Crystal  Space group  Method  Volume [Å³ per atom]
Cs4BeBi2  R-3m, No. 166  PBEsol  50.4